First-principles data

Formula & Symmetry & Case & Theory & Remark & Result \\
\hline
tetragonal TiCaO$_3$ & - & -1.5% [110] uniaxial strain & HSE06 hybrid DFT & - & lowest optical phonon frequency at Γ (imaginary shown as negative) -100.7 cm-1 \\
Rh$_2$Sn$_3$Pb intermetallic & No. 42 & - & PET-OMat-S (machine-learned potential) & - & V/N 20.9 Å³/atom \\
lanthanum yttrium aluminum oxide LaYAl$_2$O$_6$ & No. 51 & ordered Pmma structure with 33% unlike-atom pairs & DFT-LDA & doubtful: it includes the strain energy of another functional's geometry & ΔE relative to the Imm2 configuration 0.606 meV atom⁻¹ \\
ordered CdSe$_{0.5}$Te$_{0.5}$ & No. 156 & - & DFT-LDA & - & elastic tensor component C$_{44}$ 12.54 GPa; Poisson's ratio (Hill) 0.363; longitudinal sound velocity v$_l$ (polycrystalline) 3.434 km s⁻¹; transverse elastic wave velocity in the polycrystal 1.592 km s⁻¹; elastic-constant Debye temperature T$_D$ 170.9 K \\
C$_8$H$_{12}$S$_4$ & No. 2 & at a pressure of 1.5 GPa & B1WC & - & computed lowest direct bandgap 2.618 eV \\
CdCN$_2$ & No. 194 & - & r2SCAN meta-GGA & - & D$_{calc}$ 4.753 g/cm^3; mean nearest-neighbour (NN) spacing 1.518 Å; unit-cell parameter a 3.554 Å; c-axis lattice parameter 9.734 Å; average distance from the Cd site to its 6 nearest neighbors 2.379 Å \\
wurtzite-derived Mg$_2$PN$_3$ & - & +1.5% [001] uniaxial strain & RS-DDH & - & threshold energy for strong absorption (10 per micrometer) 7.007 eV; reflectivity at 589 nm 9.880 %; real part of the complex refractive index at 589 nm 1.917; Im(ñ) at 589 nm 0.000; real part of the complex refractive index at 193 nm 2.333; Im(ñ) at 193 nm 0.002 \\
MnPt$_6$Ni$_5$ intermetallic & No. 71 & - & DFT (PBEsol) & - & V/N 13.0 Å³/atom \\